HSE12s predicts that kesterite-type CZGeS has an average volume per atom of 19.0 Å³/atom.

MACE-MPA-0 (machine-learned potential) predicts that Ag4Ir5 in I4/mmm has a stiffness matrix element C44 of 60.15 GPa, a ν_VRH of 0.304, a polycrystalline longitudinal sound velocity of 4.127 km s⁻¹, a shear sound speed (polycrystalline) of 2.192 km s⁻¹ and a ΘD (elastic) of 290.6 K.

r²SCAN+D3(BJ) gives Pd3TiTeSe7 in #8 a ρ of 6.719 g cm⁻³, an average nearest-neighbor distance of 2.497 Å, a unit-cell parameter a of 11.03 Å, a b-axis length of 7.389 Å, a lattice parameter c of 8.322 Å and an angle between the a and c axes of the conventional cell of 130.2 °.

PBEsol predicts that AgZnBi in #12 has a compression modulus of 63 GPa.